DFT results

At the DFT-HSE06 level, RuHCl6 [No. 12] shows a calculated least direct gap of 1.59 eV. According to r2SCAN+U, ScTaV2O6 [R3] has a calculated least direct gap of 1.85 eV and a calculated band gap with spin-orbit coupling of 1.59 eV. At the GW (G0W0 from r2SCAN) level, pre-perovskite PbTiO3 [I4/m] shows a calculated least direct gap of 4.08 eV, a quasiparticle weight at valence top of 0.77, a quasiparticle weight at conduction bottom of 0.75, a calculated band gap with spin-orbit coupling of 4.05 eV and a calculated least direct gap with spin-orbit coupling of 4.05 eV. According to DFT-HSE06, CsGe2VBr8 [No. 147] has a calculated least direct gap of 2.15 eV.